First-principles data

At the PET-OMat-S (machine-learned potential) level, monoclinic Ga$_3$P$_2$As (Cc) shows an energy relative to the ordered Cm structure of -2.855 meV per atom.

According to r2SCAN, Zn2VAsO7 (C2/m) (C2/m order with 0% unlike pairs) (remark: doubtful: it includes the strain energy of another functional's geometry) has an energy relative to the ordered Cm structure of 11.48 meV per atom.

At the PBEsol level, triclinic SnGeSb$_2$Te$_5$ (P1) (P1 order with 56% unlike pairs) shows an energy relative to the ordered Cm structure of -1.469 meV per atom.

According to rev-vdW-DF2, monoclinic ordered Sn$_{0.25}$Ge$_{0.75}$Se (Pm) (remark: doubtful: it includes the strain energy of another functional's geometry) has an energy relative to the ordered Cm structure of -0.311 meV per atom.

According to HSE06, orthorhombic InGaAlAs$_3$ (Fdd2) (remark: doubtful: it includes the strain energy of another functional's geometry) has an energy relative to the ordered Cm structure of 3.967 meV per atom.

At the revTPSS level, monoclinic ordered Al$_{0.5}$Ga$_{0.5}$As (Cm) (remark: doubtful: it includes the strain energy of another functional's geometry) shows an energy relative to the ordered Cm structure of -0.428 meV per atom.

At the r2SCAN level, triclinic Ge$_2$Sb$_2$Te$_5$ (GST) (P1) (P1 order with 44% unlike pairs) (remark: doubtful: it includes the strain energy of another functional's geometry) shows an energy relative to the ordered Cm structure of -0.096 meV per atom.

At the BLYP level, ScAlN2 (C2/m) (remark: doubtful: it includes the strain energy of another functional's geometry) shows an energy relative to the ordered Cm structure of -18.20 meV per atom.

At the MACE-MPA-0 (machine-learned potential) level, orthorhombic ordered CdS$_{0.5}$Se$_{0.5}$ (Pmn2$_1$) shows an energy relative to the ordered Cm structure of 0.687 meV per atom.

According to HSEsol, triclinic CdTaVO$_6$ (P-1) (P-1 order with 67% unlike pairs) (remark: doubtful: it includes the strain energy of another functional's geometry) has an energy relative to the ordered Cm structure of -10.53 meV per atom.

At the rigid-ion Morse (force field) level, MgZnO2 (P3m1) shows an energy relative to the ordered Cm structure of 0.608 meV per atom.

At the PET-OMat-S (machine-learned potential) level, Sc2AlGaN4 (P-1) (P-1 order with 60% unlike pairs) shows an energy relative to the ordered Cm structure of -0.382 meV per atom.

At the LAK level, monoclinic ordered ZnTe$_{0.75}$S$_{0.25}$ (Cm) (P1 order with 46% unlike pairs) (remark: doubtful: it includes the strain energy of another functional's geometry) shows an energy relative to the ordered Cm structure of -10.16 meV per atom.

According to r2SCAN, triclinic TaVMoO$_8$ (P1) (P1 order with 80% unlike pairs) (remark: doubtful: the cells may differ in a second way, such as a distortion that only some of them made, so their differences needn't come from the stated change) has an energy relative to the ordered Cm structure of -0.886 meV per atom.

At the RPBE level, Li3PSeS3 (Aem2) (remark: doubtful: it includes the strain energy of another functional's geometry) shows an energy relative to the ordered Cm structure of 0.682 meV per atom.

According to PBE, triclinic In$_3$AlP$_3$As (P1) (remark: doubtful: it includes the strain energy of another functional's geometry) has an energy relative to the ordered Cm structure of -0.063 meV per atom.